At the EAM (force field) level, a (110)-oriented surface of aluminum (Al) (5.7-Å-thick slab) shows a specific surface energy of 1.0 J m-2. When Al (Fm-3m) is measured, the mean surface energy is 1.1 J/m² (300 K, approximate). At the PET-OMat-S (machine-learned potential) level, a (010)-oriented surface of chromium tantalate (CrTaO₄) (Cmmm) (6.6-Å-thick slab) shows a specific surface energy of 0.5 J m-2. At the GGA-PBE level, L12 FePd₃ (111) (6.7-Å-thick slab) shows a specific surface energy of 1.4 J m-2. According to PET-OMAD-S (machine-learned potential), a (112̄0)-oriented surface of IGZO (InGaZnO₄) (R3m) (8.3-Å-thick slab) has a specific surface energy of 1.1 J m-2. At the GGA-PBE level, cubic strontium fluoride (111) (Fm3̄m) (10.2-Å-thick slab) shows a specific surface energy of 0.3 J m-2. Experimentally, it has a surface energy of 0.356 J/m² (single crystal, (111) face, cleavage). According to r2SCAN meta-GGA, Ti₃CN₂ (001) (Immm) (4.5-Å-thick slab) (remark: doubtful: it includes the strain energy of another functional's geometry) has a specific surface energy of 3.0 J m-2. At the GGA-PBEsol level, a (001)-oriented surface of aluminum tantalate (AlTaO₄) (P2/c) (7.3-Å-thick slab) shows a specific surface energy of 1.7 J m-2. According to AM05, ordered GaAs₀.₈Sb₀.₂ (112̄0) (R3m) (8.3-Å-thick slab) (remark: doubtful: it includes the strain energy of another functional's geometry) has a specific surface energy of 0.6 J m-2. According to PET-OMat-S (machine-learned potential), the (11-20) surface of WC-type NbN (P-6m2) (5.9 Å film) has a specific surface energy of 2.7 J m-2. According to GGA-PBE, a (100)-oriented surface of hafnium silicate (HfSiO₄) (P4̄2₁m) (4.5-Å-thick slab) (remark: doubtful: it includes the strain energy of another functional's geometry) has a specific surface energy of 0.2 J m-2. According to PET-OMAD-S (machine-learned potential), the (010) surface of NbMo (Cmmm) (18.2 Å film) has a specific surface energy of 2.6 J m-2. At the GGA-PBE level, a (0001)-oriented surface of quartz (silica) (P3₂21) (7.4-Å-thick slab) shows a specific surface energy of 2.2 J m-2. In experiments on SiO2 (quartz, P3121), the mean surface energy is 0.78 J/m² (powder). According to GGA-PBE, the (001) surface of rock-salt ScN (Fm-3m) (13.4 Å film) (remark: doubtful: it includes the strain energy of another functional's geometry) has a specific surface energy of 1.1 J m-2. At the PBE+D3 level, alpha-lithium nitride (112̄0) (12.6-Å-thick slab) (remark: doubtful: it includes the strain energy of another functional's geometry) shows a specific surface energy of 1.2 J m-2. According to GGA-PBEsol, SnGe₂SeTe₂ (112̄0) (P3m1) (6.3-Å-thick slab) has a specific surface energy of 0.4 J m-2. At the GGA-PBEsol level, Al₂B₂N₃P (010) (Cm) (4.0-Å-thick slab) shows a specific surface energy of 1.3 J m-2.